DFT results

## ordered AlP₀.₂₅Sb₀.₅As₀.₂₅ (I4̄)
DFT (PBEsol) results
remark: doubtful
direction-averaged optical dielectric constant: 10.74
zero-frequency electronic refractive index (directional average): 3.278